First-principles data

formula & space group & system & theory & remark & result \\
\hline
Mg2SSe & R-3m & - & mBJ & - & hole mass (harmonic mean over directions) 0.512 m_e \\
HfAl2BaO6 & P4/mmm, No. 123 & - & DFT (LDA) & - & hole mass (harmonic mean over directions) 2.103 m_e \\
TiCuLi2NaSe4 & P-42m, No. 111 & - & DFT-PBEsol & - & hole mass (harmonic mean over directions) 1.062 m_e \\
chromium diiodide (CrI2) & P21, No. 4 & - & PBE+D3(BJ) & doubtful: the gap is so narrow that the bands may be inverted & hole mass (harmonic mean over directions) 1.924 m_e \\
Cd2MgSe3 & P21, No. 4 & uniaxially strained by +1% along [010] & DFT-PBEsol & doubtful: it relaxed to a cell whose proportions differ from the given one's by over 8% & hole mass (harmonic mean over directions) 0.314 m_e; energy relative to the unstrained cell 0.362 meV/atom; uniaxial stress, positive in tension 0.421 GPa \\
CuPt-ordered GaInP2 & R3m, No. 160 & (0001) plane strained biaxially by +0.75% & DFT-PBEsol & - & hole mass (harmonic mean over directions) 0.124 m_e \\
ScAlN2 & C2/m & +3% shear strain between [010] and [100] & DFT-PBEsol & - & hole mass (harmonic mean over directions) 0.414 m_e; energy relative to the unstrained cell 3.788 meV/atom; shear stress 4.111 GPa \\
beta-quartz silicon dioxide & - & uniaxially strained by -3% along [1-100] & DFT-PBEsol & doubtful & hole mass (harmonic mean over directions) 2.401 m_e \\
Al2CdSe2Te2 & Ama2, No. 40 & C2 configuration, 50% heteroatomic pairs & optB88-vdW & - & hole mass (harmonic mean over directions) 0.294 m_e \\
W2Se3Te & P-6m2 & P3m1 order with 15% unlike pairs & PBE+D3(BJ) & - & hole mass (harmonic mean over directions) 0.602 m_e; shear modulus (Hill average) 44.27 GPa; Young's modulus (Hill average) 105.1 GPa; highest zone-centre vibration of the computed cell 300.6 cm⁻¹; energy relative to the P-3m1 order with 20% unlike pairs -0.288 meV/atom; Poisson's ratio (Hill average) 0.187 \\
yttrium orthoaluminate (YAlO3) & Imma, No. 74 & uniaxially strained by +1.5% along [001] & AM05 & - & hole mass (harmonic mean over directions) 0.964 m_e \\
BiHfSrLiO6 & F-43m, No. 216 & - & DFT-PBE & doubtful & hole mass (harmonic mean over directions) 1.496 m_e \\
SrBaZr2O6 & P4/mmm & - & DFT (r2SCAN) & doubtful & hole mass (harmonic mean over directions) 1.282 m_e \\
lutetium tantalate (LuTaO4) & Pc, No. 7 & - & DFT-PBEsol & - & hole mass (harmonic mean over directions) 2.507 m_e \\
Zr2Hf3O10 & R-3m, No. 166 & - & DFT-PBEsol & - & hole mass (harmonic mean over directions) 0.706 m_e \\
Sr3HfTi2O9 & P-3m1 & - & mBJ & - & hole mass (harmonic mean over directions) 1.374 m_e \\